Simulation summary

ωB97M-V/SMD//B3LYP-D4 predicts that the third intermediate in the aqueous oxidation of the Zn-Te bond of Zn(OH)(H2O)2-TeH (a cluster model of ZnTe) by Br2 (3 further explicit waters, etchant at 1 mol/L, multistep oxidation; at this point: with the bond whole and no new group other than water on the metal after the oxidant has split) has a Zn-Te Wiberg bond order (bond to the leaving group) of 0.28, an intrinsic atomic orbital charge on the central Zn of 1.48 e and an intrinsic atomic orbital charge on the leaving Te of 0.37 e.